Simulation summary

According to PET-MAD (a learned potential), oxygen migration along O–Si⁴⁺–O in amorphous SiO₂ under +1.5% strain (model G, site 75, Si–O–Si angles of 133° and 170°) has an energy change in the hop of -0.606 eV and a migration barrier of 1.61 eV.
According to PET-MAD (a learned potential), C migration along the O-Si⁴⁺-O path in amorphous SiO₂ (model C, around site 72, Si-O-Si angles 135° and 128°) has an energy change in the hop of 0.0633 eV and a migration barrier of 2.69 eV.
According to PET-MAD (a learned potential), B hopping along O-Si⁴⁺-O at a thick rough Si(001)/SiO2 interface, model C (around 34: Si-O-Si 150° and 149°) with charge +1 has an energy change in the hop of -1.59 eV and a migration barrier of 1.65 eV.
According to PET-MAD (a learned potential), Ge hopping along Si⁰-Si³⁺-O at a Si(001)/SiO2 interface, model A (entry 2: Si-Si 2.33 Å, Si-O-Si 124°) at +0.6% strain has an energy change in the hop of 0.620 eV and a migration barrier of 1.27 eV.